According to DFT (LDA), Ga1 N8 Sc1 Y6 (C2/m, #12) has a theoretical density of 6.043 g cm⁻³, a mean distance to the closest neighbouring atom of 2.320 Å, a lattice parameter a of 21.70 Å, a cell length b of 3.324 Å, a c-axis lattice parameter of 5.823 Å and a conventional unit cell angle β of 95.94 deg.